Calculations on CaAg₄In₂ (R3̄m, no. 166) with r2SCAN yield a density of electronic states at εF of 0.35 per eV per atom. Calculations on Pd₄AgAu₃ (P2/m, no. 10) with r2SCAN yield a density of electronic states at εF of 0.53 per eV per atom. Calculations on TiPtCu (Cmcm, no. 63) with r2SCAN yield a density of electronic states at εF of 0.61 per eV per atom. Calculations on Hf₄Fe₃Ru (P4/mmm, no. 123) with r2SCAN yield a density of electronic states at εF of 0.23 per eV per atom.